Calculated properties

* monoclinic InAl2Sb3 (Cc, #9): r²SCAN+rVV10 total (electronic + ionic) dielectric constant ε_0 for screening of a point charge 12.9
* tetragonal Sr2Ca2Bi2S (I4/mmm, #139): r²SCAN+rVV10 total (electronic + ionic) dielectric constant ε_0 for screening of a point charge 23.7